Calculated properties

| Compound | Case | Theory | Remark | Isotropic hyperfine parameter a(⁶⁹Ga) [MHz] | ⁶⁹Ga anisotropic hyperfine parameter b (A∥ = a + 2b) [MHz] |
|---|---|---|---|---|---|
| α-gallium nitride | silicon–vacancy defect pair (Si_Ga–Va_Ga), charge +1, spin 3/2, about C1 symmetry, nucleus: Ga with 4 N at 1.93 to 1.94 Å, 3.89 Å from the atom with the most spin, mean of 2 alike | DD-PBE0 on HSE06 geometries | a state with opposed spins is lower; the ground state is unsure; the isotropic part lacks core polarization | -33.9 | -0.42 |